When an O atom (bonded to 3 In and 1 Zn; 3.42 Å from the defect) at an O vacancy holding two H (charge +2; as one H on metal and a hydroxyl; the missing O was bonded to 2 Ga and 1 Zn; nearest metals Ga at 1.8 Å, Zn at 2.0 Å, Ga at 2.7 Å, Zn at 3.1 Å and Zn at 3.6 Å) in reduced-density amorphous InGaZnO4 (ρ = 5.24 g cm⁻³) is calculated with LAK on r2SCAN geometries (remark: such values missed their lab check; a learned potential made the glass), the ¹⁷O quadrupolar coupling constant C_Q is 2.15 MHz.

When an O atom (bonded to 1 In and 3 Zn; 2.64 Å from the defect) at interstitial H (charge -1; as H on metal; nearest metals Zn at 1.7 Å, Zn at 1.7 Å, Zn at 2.6 Å, In at 3.0 Å and Zn at 3.1 Å) in amorphous indium zinc oxide with an atomic In:Zn ratio of 1:3 is calculated with HSE06 on r2SCAN geometries (remark: such values missed their lab check; a learned potential made the glass; usually not the lowest form at this charge; includes a lasting rearrangement of the glass), the ¹⁷O quadrupolar coupling constant C_Q is 3.52 MHz.

When an O atom (bonded to 2 Ga and 2 Zn; 3.09 Å from the defect) at an O vacancy holding one H (charge +1; as H on metal; the missing O was bonded to 4 Zn; nearest metals Zn at 1.8 Å, Zn at 1.9 Å, Zn at 1.9 Å, Zn at 2.7 Å and Ga at 3.8 Å) in amorphous gallium zinc oxide with an atomic Ga:Zn ratio of 1:5 is calculated with r²SCAN (remark: such values missed their lab check; a learned potential made the glass), the ¹⁷O quadrupolar coupling constant C_Q is 2.39 MHz and the η_Q is 0.26.

We ran r2SCAN with semicore states on an O atom (bonded to 2 In and 1 Ga at 1.83 to 2.10 Å) in amorphous indium gallium zinc oxide with an atomic ratio of In:Ga:Zn = 10:1:1 (defect-free quenched configuration #1) (remark: such values missed their lab check; a learned potential made the glass) and found that its ¹⁷O quadrupolar coupling constant C_Q is 4.82 MHz.